{"compound": "CuVS3", "space_group": "C2221", "system": "(310) surface", "method": "DFT-r2SCAN", "E_surf [J/m^2]": 0.06}
{"compound": "MoTaTi", "space_group": "P3m1, #156", "system": "(11-20)-oriented surface", "method": "DFT-r2SCAN", "E_surf [J/m^2]": 2.49}
{"compound": "GaCo3Sc2", "space_group": "R-3m, #166", "system": "(10-11)-oriented surface", "method": "DFT-r2SCAN", "E_surf [J/m^2]": 2.04}
{"compound": "InAl3O6", "space_group": "Pna21", "system": "(112) surface", "method": "DFT-r2SCAN", "E_surf [J/m^2]": 1.54}
{"compound": "SnCa6Te7F42", "space_group": "R3, #146", "system": "(3-1-21)-oriented surface", "method": "DFT-r2SCAN", "remark": "perhaps lowered by a distortion", "E_surf [J/m^2]": 0.20}
{"compound": "Zr3BiN2", "space_group": "P63/mmc, #194", "system": "(0001)-oriented surface", "method": "DFT-r2SCAN", "E_surf [J/m^2]": 0.48}
{"compound": "AlIn2BAs4", "space_group": "I-4, #82", "system": "(1 0 0)-oriented surface", "method": "DFT-r2SCAN", "E_surf [J/m^2]": 0.91}
{"compound": "KSc2AsS2", "space_group": "P-3m1", "system": "(01-13) surface", "method": "r2SCAN+rVV10", "E_surf [J/m^2]": 0.71}